r2SCAN+rVV10 run on AuK2PSe4 (space group P2_1/m) finished: modulus of elasticity in shear = 8.3 GPa, Young's modulus (Y) = 21.8 GPa
r2SCAN+rVV10 run on Pb2KRbS3 (space group P-1) finished: modulus of elasticity in shear = 12 GPa, Young's modulus (Y) = 29 GPa
DFT-r2SCAN run on YGaO3 (space group P63/mmc) finished: modulus of elasticity in shear = 78 GPa, Young's modulus (Y) = 203 GPa
DFT-r2SCAN run on Rh2LaAs2 (space group I4/mmm) finished: modulus of elasticity in shear = 22 GPa, Young's modulus (Y) = 62 GPa
DFT-PBE run on Zn2Gd (space group Imma) finished: modulus of elasticity in shear = 27.3 GPa, Young's modulus (Y) = 71 GPa
DFT-r2SCAN run on AuBaP (space group P-6m2) finished: modulus of elasticity in shear = 37 GPa, Young's modulus (Y) = 93 GPa
DFT-r2SCAN run on Mo3LiSe3Br (space group P-1), spin polarisation off finished: modulus of elasticity in shear = 30 GPa, Young's modulus (Y) = 76 GPa
DFT-r2SCAN run on AlCrSi (space group P3_212), spin polarisation off finished: modulus of elasticity in shear = 117 GPa, Young's modulus (Y) = 288 GPa
r2SCAN+rVV10 run on 1T-Sc2CCl2 finished: modulus of elasticity in shear = 30 GPa, Young's modulus (Y) = 74 GPa
r2SCAN+rVV10 run on Mn3TlO6 (space group C2/m) finished: modulus of elasticity in shear = 29 GPa, Young's modulus (Y) = 77 GPa
DFT-r2SCAN run on Ga2Sr3As4 (space group C2/c) finished: modulus of elasticity in shear = 28 GPa, Young's modulus (Y) = 70 GPa
DFT-PBE run on Al2Pt3Ce (space group P6/mmm) finished: modulus of elasticity in shear = 77.4 GPa, Young's modulus (Y) = 197 GPa